{"compound": "tetragonal AgBaF4", "space_group": "#140", "method": "r²SCAN", "magnetization M [μB per atom]": 0.0}
{"compound": "orthorhombic IrTeI", "space_group": "#62", "method": "r²SCAN+rVV10", "magnetization M [μB per atom]": 0.0}